First-principles data

crystal  space group  measured  functional  ΔHf [eV per atom]
EuB6  Pm-3m, #221  -  GGA-PBE  -0.49
LaThPSe3  Pc, #7  -  r2SCAN+rVV10  -1.83
TlBiO2  P2/c, #13  -  r2SCAN+rVV10  -1.08
CsRb4AgAu4  P4/mmm, #123  -  r²SCAN  -0.22
Lu3Cu3Ga8  Immm, #71  -  r²SCAN  -0.47
SrIF  Pnma, #62  -  HSEsol  -3.01
Pb5Bi2O8  P1  -  r2SCAN+rVV10  -1.24
BaHgIn3  I4mm, #107  -  r²SCAN  -0.51
Mn3Co3BeB2  P-6, #174  -  GGA-PBE  -0.27
Ba2HfSnO6  I4/mmm, #139  -  r²SCAN  -3.08
KYO2  R-3m, #166  -  r²SCAN  -3.02
Co3P  Cmcm, #63  -  r²SCAN  -0.02
Pb2Fe3O6Br  P-1, #2  -  r2SCAN+U  -1.46
RbF  Amm2, #38  RbF (Fm-3m): formation enthalpy -557.7 kJ/mol (298 K)  r2SCAN+rVV10  -2.88
NaCdPb  P-62m  -  r²SCAN  -0.18
SrCuSF  P4/nmm, #129  -  r2SCAN+rVV10  -2.34
NiTiCl6  R-3, #148  -  r2SCAN+U  -1.37
SrCa(CO3)2  P21, #4  -  r²SCAN  -2.42
Mn7F18  R-3  -  r2SCAN+U+rVV10  -2.80
Rb2LiMoCl6  P-6m2, #187  -  r²SCAN  -1.82
AgAuS  Pbcm, #57  -  r2SCAN+rVV10  -0.08
Ba3CaSi2O8  P-3m1, #164  -  r²SCAN  -3.29
Lu2Ru3B10  P2/m, #10  -  GGA-PBE  -0.42
Yb2VO4  P21/c, #14  -  r2SCAN+U  -3.19